Computed values

tetragonal Ta$_2$Ru (I4/mmm, No. 139) by DFT-r2SCAN -> mean atomic volume 16.5 A^3/atom
TmAgTe2 (thulium silver telluride) (P3m1, no. 156) by DFT-r2SCAN -> mean atomic volume 31.2 A^3/atom
orthorhombic ZrTi$_2$Bi (Cmcm, No. 63) by DFT-r2SCAN -> mean atomic volume 20.9 A^3/atom
monoclinic Ca$_3$Zn$_2$P$_4$ (C2/m, No. 12) by DFT-r2SCAN -> mean atomic volume 20.3 A^3/atom
orthorhombic In$_3$VO$_7$ (Cmcm, No. 63) by DFT-r2SCAN -> mean atomic volume 12.0 A^3/atom
Cd2Ge2AsP3 (C2) by DFT-r2SCAN -> mean atomic volume 23.1 A^3/atom
CdSnBi2 (I-42d) by r2SCAN+rVV10 -> mean atomic volume 37.5 A^3/atom
rhombohedral Sc$_4$SbS$_3$ (R$\bar{3}$m, No. 166) by r2SCAN+rVV10 -> mean atomic volume 19.2 A^3/atom